Computed values

Q: What does r²SCAN give for orthorhombic NdGaO₃ (remark: 4f levels left out)?
A: The energy above hull is 0.0 meV/atom and the density is 7.52 g/cm³.
In experiments on it, the density is 7.561 g/cm³ (perovskite, from unit-cell volume).